Computed values

formula  case  functional  remark  final-state Si–C bond length (shorter of the two bonds formed) [Å]  Si–C bond distance in the final state (FS) for the longer of the two new bonds [Å]
stepped 4H-SiC(0001) surface with bilayer steps, H-terminated except at the reaction site  reaction SiCl2(g) → SiCl2* (addition to dangling bonds; the Si atom bridges the two sites) at two neighbouring atoms of a step's edge (bare C and bare C), surface supercell of 2.62 nm²  r2SCAN+rVV10  other bonds change too  1.96  2.08